Simulation summary

- In3PAsSb [Cm], (010) surface, 8.7 Å film: PBEsol conduction band minimum below the vacuum level 3.93 eV
- AlGa3Te2SeS, sheet: LDA (remark: doubtful: it includes the strain energy of another functional's geometry) formation enthalpy -0.44 eV atom⁻¹
- Cl1 I1 Na1 Rb1 [P4mm, tetragonal]: PBEsol volume 36.8 A^3/atom
- InAlPAs [R3m], (11-20) surface, 4.0 Å film: PBE+rVV10L (remark: doubtful: it includes the strain energy of another functional's geometry) γ_surf 0.58 J/m^2
- S3 W1 [Imma, orthorhombic]: GFN1-xTB (tight binding) density of states within about 0.4 eV of the Fermi energy 0.488 states/eV per atom
- InGaAl2O6 [R3], neutral O interstitial, 40-atom cell, from the pure elements: PBEsol defect formation enthalpy ΔHf 2.54 eV
- Al1 Co2 Cu2(110) surface [Imm2, orthorhombic], 6.2 Å film: rVV10 density of states within about 0.2 eV of the Fermi energy 0.781 states/eV per atom, spin polarization near EF -46.82 %, maximum local spin moment 1.556 μ_B
- Mg1 O2 Zn1(11-20) surface [R-3m, rhombohedral], 4.5 Å film: PBE (remark: doubtful: it includes the strain energy of another functional's geometry) γ_surf 1.81 J/m^2
- Ga1 In3 Se2 Te2 [P3m1, trigonal]: PBE+D3(BJ) theoretical energy of the lowest unoccupied state relative to the highest occupied state 0.159 eV
- zinc-blende AlAs [F-43m]: PBE a-axis lattice constant 5.732 Å, mass per unit volume 3.593 g/cm³, average nearest-neighbor distance ⟨dNN⟩ 2.482 Å, minimum distance between any two atoms 2.482 Å; vs expt.: a = 5.63 Å (cubic), density 3.73 g/cm³ (300 K)
- C54 TiSi2(100) surface, 6.0 Å film: PBEsol density of states within about 0.2 eV of the Fermi energy 0.720 states/eV per atom
- C1 Ge7 [Cm, monoclinic]: PBEsol density of states within about 0.4 eV of the Fermi energy 0.104 states/eV per atom
- 3C-SiC: PBE theoretical largest energy gap near the Fermi level 1.344 eV, theoretical energy of the lowest unoccupied state relative to the highest occupied state 1.344 eV; vs expt.: band gap 2.2 eV (3C, 298 K)
- S1 Te1 W1 [P-6m2, hexagonal], neutral S on the Te site (STe), under -1.2% of biaxial strain in the (0001) plane, 24-atom cell, from the pure elements: LDA (remark: doubtful: it includes the strain energy of another functional's geometry) defect formation enthalpy ΔHf -2.17 eV
- Ba1 Hf1 La2 O6(001) surface [P21/c, monoclinic], 4.4 Å film: PBEsol γ_surf 1.26 J/m^2
- Al1 As2 In5 P4 [Cm, monoclinic], substitutional Sn on the In site (SnIn) (site 5 of 5), 1 in 15: PBEsol (remark: doubtful: it includes the strain energy of another functional's geometry) ΔE_sub 0.86 eV